amorphous InGaZnO4, In atom (bonded to 5 O; 3.73 Å from the defect) at interstitial H (charge -1; as a hydroxyl; nearest metals Zn at 2.4 Å, Ga at 2.4 Å, Zn at 2.5 Å, In at 2.7 Å and In at 2.8 Å) by HSE06 on r2SCAN geometries (remark: such values missed their lab check, which had only other elements; a learned potential made the glass; metals trap two of the electrons, and in HSE06 such forms are almost never as stable as charge +1) => indium-115 quadrupolar coupling C_Q -327 MHz
a-SiO2 with 1.4 free OH/nm², ligand transfer O* + SF4 → O-SF3* + F*, which hands F to a top Si atom (originally bonded to 4 O), surface unit cell of 1.45 nm² by transition-state theory on r2SCAN+rVV10 (remark: not checked against measurements; one patch of a glass that a learned potential made; the site is in a strained three-membered ring; the surface is metastable, as it has a lower form) => log10 r (r in s⁻¹ per free site) from the gas phase at 1 Torr, 150 °C -0.4, log10 r (r in s⁻¹ per free site) from the gas phase at 1 Torr, 250 °C -0.3, log10 r (r in s⁻¹ per free site) from the gas phase at 1 Torr, 350 °C -0.2, base-10 logarithm of the forward rate constant in s⁻¹ at 150 °C, with the adsorbed state as the initial state 5.1, base-10 logarithm of the forward rate constant in s⁻¹ at 250 °C, with the adsorbed state as the initial state 6.3, base-10 logarithm of the forward rate constant in s⁻¹ at 350 °C, with the adsorbed state as the initial state 7.1